[ωB97M-V//r2SCAN+rVV10] surface-fluorinated monoclinic HfO2(-111) (F coverage: 18.3 atoms/nm²), ligand transfer F* + SiH4 → H* + SiH3F, which hands H to a top Hf atom (originally bonded to 5 F and 3 O), simulation cell with a 1.31 nm² cross-section parallel to the surface (remark: r2SCAN+rVV10 missed its lab check on barriers; the product has a lower form; the starting site has a lower form; the surface is metastable, as it has a lower form): overall barrier (largest rise from any state to a later one, desorption included) = 1.31 eV
[rev-vdW-DF2//r2SCAN+rVV10] ZnEt2 adsorbed on fluorinated α-Al2O3(1-102), with 8.2 terminal F and 8.2 bridging F per nm², coverage 0.82 per nm², intact (remark: not checked against measurements; the surface is metastable, as it has a lower form; at best metastable, as a reacted form is lower in r2SCAN+rVV10): adsorption energy (negative if bound) = -0.37 eV
[optB88-vdW//rev-vdW-DF2] Ni(CH3C(O)CHC(CH2)O)(acac) adsorbed on Al-terminated Ni2Al3(10-11), acac: acetylacetonate (remark: the same calculation in rev-vdW-DF2 missed its lab check): formation energy (against Ni(s), CH4(g), H2O(g) and H2(g)) = 5.36 eV
[PW6B95-D3(BJ) on a saddle from the learned potential OrbMol-v2] gas-phase silylation MoCp2Cl2 + SiH4 → Mo(SiH3)Cp2Cl + HCl (remark: not checked against measurements; DFT didn't confirm this saddle): transition-state electronic energy relative to the separated reactants (singlet path) = 134.3 kJ/mol
[HSE06 ΔSCF on r2SCAN geometries] amorphous indium gallium zinc oxide with an atomic ratio of In:Ga:Zn = 1:4:1, Ga atom (with a share of the trapped electrons; neighbours O at 1.89, 1.91 and 1.98 Å; nearest metal Ga at 2.52 Å; 1.63 Å from the defect) at an O vacancy (charge 0; the missing O was bonded to 2 Ga and 1 Zn; nearest metals Ga at 1.5 Å, Ga at 1.6 Å, Zn at 2.7 Å, Ga at 3.0 Å and Ga at 3.5 Å) (remark: not checked against measurements; a learned potential made the glass): core-level Ga 2p binding-energy shift (relative to its element's mean in the defect-free film) = -0.34 eV
[r2SCAN+rVV10] ZnF2 (110), ligand transfer F* + HCOOH → HCOO* + HF, which hands HCOO to a top Zn atom (originally bonded to 5 F), simulation cell with a 1.65 nm² cross-section parallel to the surface (remark: not checked against measurements): adsorption energy before reaction (negative if bound) = -1.45 eV, reaction energy (from the separated reactants to the adsorbed products, before desorption) = -0.92 eV, reaction energy (from the separated reactants to the separated products, in the surface's lowest form found) = -0.61 eV
[r²SCAN] O vacancy near the interface of HfO2/SiO2 on Si(110), 0.3 Å into amorphous SiO2 from interface 2, the first SiO2/HfO2 interface, site bonded to 1 Hf + 1 Si (remark: one site in one model; a metastable level in HSE06; includes a wider rearrangement of the stack; the same calculation in HSE06 missed its lab check): transition level above valence band of Si (+1/0) = 0.11 eV
[RPBE] diffusion of the interstitial C along the coincidence interface of Si-terminated CoSi2(111) with Si-terminated 3C-SiC(111), matched at 9:13 surface cells, rotated by 13.9°, SiC strained by 1.5% and 1.5% (remark: the same calculation in r2SCAN missed its lab check; an idealized interface; the defect's lowest form includes an antisite, and might come apart; some host atoms leave their sites in the lowest form): migration barrier in the easiest direction minus the bulk's = 1.63 eV, migration barrier in the easiest direction minus the bulk's, plus the segregation energy = -0.32 eV
[r2SCAN+rVV10] amorphous SiO2 surface with 1.4 free OH/nm², etch step (*O)2SiF2 + HCl(g) → (*O)SiClF2 + *OH (HCl breaking the Si-O back bond; once the site has reacted with 1 HF), 1.45 nm² slab cell, reaction at the Si with starting bonds of 1.58 and 1.58 Å to F and 1.59 and 1.61 Å to O, of which the 1.59 Å one is cleaved (remark: not checked against measurements; one patch of a glass that a learned potential made; one site of one small amorphous model; the surface is metastable, as it has a lower form): adsorption energy before reaction (negative if bound) = -0.39 eV, reaction energy (from the separated reactants to the product) = 0.21 eV, reaction energy (from the separated reactants to the product, at the best site found) = -0.32 eV
[LDA] AlN:Li,P (8.33 and 8.33 cat%, respectively), layered hexagonal structure with the layers fixed flat, fully relaxed, single Al40Li4P4N48 SQS (remark: not checked against measurements): energy relative to the wurtzite phase = 112.9 meV per formula unit
[LAK on r2SCAN geometries] amorphous In-Ga-Zn oxide (In:Ga:Zn = 1:3:6), O atom (bonded to 2 Ga and 1 Zn; 2.81 Å from the defect) at an O vacancy holding two H (charge 0; as two H on metals; the missing O was bonded to 2 Ga and 1 Zn; nearest metals Ga at 1.8 Å, Ga at 1.9 Å, Zn at 2.5 Å, Ga at 2.6 Å and Zn at 3.2 Å) (remark: such values missed their lab check; a learned potential made the glass): quadrupole coupling C_Q of ¹⁷O = 4.60 MHz
[r2SCAN with semicore states] a-Ga-Zn-O (cation ratio Ga:Zn = 1:1), O atom (bonded to 3 Ga at 1.85 to 1.92 Å), quenched sample no. 6, free of defects (remark: such values missed their lab check; a learned potential made the glass): quadrupole coupling C_Q of ¹⁷O = 5.74 MHz
[DD-r2SCAN] beta-gallium oxide, H_i–Be_Ga center, lowest-energy structure taken separately for each charge (remark: not checked against measurements): relaxation volume (charge +1, Fermi level at the valence band top) = -3.7 Å³, relaxation volume (charge +1, Fermi level at the conduction band bottom) = 3.5 Å³
[binary-encounter-Bethe (BEB) theory on G0W0 levels//ωB97X-D3(BJ)] gaseous Zr(SiCl3)Cl3, name: trichloro(trichlorosilyl)zirconium (remark: not checked against measurements): peak total electron-impact ionization cross section = 27.1 Å², electron energy at the peak of the ionization cross section = 68 eV
[r2SCAN+rVV10] one Hf atom on free-standing monolayer 1T-HfSe2 with two Se vacancies, one in each face and as close as they can be, where it lands, in a periodic sheet of 46 atoms (remark: the spin state depends on the k-mesh): highest filled level relative to the vacuum (on the atom's side) = -4.63 eV, lowest empty level relative to the vacuum (on the atom's side) = -4.48 eV
[harmonic transition-state theory on optB88-vdW//rev-vdW-DF2] the reaction CH3OH* → CH2OH* + H* on Mo(110) precovered with 4.5 N(CH3)2 per nm², 1.12 nm² cell (remark: the same calculation in rev-vdW-DF2 missed its lab check on clean surfaces' barriers; the layer rearranges into a higher form than its reference, and a lower one may exist): log10 of the forward rate constant in s⁻¹ (200 °C) = 6.4, log10 of the forward rate constant in s⁻¹ (300 °C) = 7.4, log10 of the forward rate constant in s⁻¹ (400 °C) = 8.0, log10 of the backward rate constant in s⁻¹ (300 °C, per site at unit coverages) = 5.0, log10 of the reaction probability per collision from the gas (300 °C, if the layer doesn't block it) = -5.3